DFT results

The (1 0 0) facet of Rh-Ga compound Rh3Ga [I4/mmm] (7.7 Å thick film) was studied in r²SCAN, where its density of electronic states g(E) within roughly 0.2 eV on either side of the Fermi level equals 1.045 states/eV per atom.

Hf incorporated on the Ti sublattice in TiMoS4 (titanium molybdenum sulfide) [P-6m2] (1 out of 4) was studied in LAK, where its density of electronic states g(E) within roughly 0.4 eV on either side of the Fermi level equals 0.253 states/eV per atom.